Calculated properties

HSE06 (relaxed in HSE06) predicts that amorphous InGaZnO4 with one O atom replaced by N (O site, originally CN = 3 with r(O–Ga) = 1.85, 1.86 Å and r(O–Zn) = 2.11 Å) (remark: a learned potential made the glass; not checked against measurements, and a related check on crystals missed; one site in one model) has a (0/−) acceptor level below the conduction band of 0.89 eV and a (0/−) acceptor level above the valence band of 1.51 eV.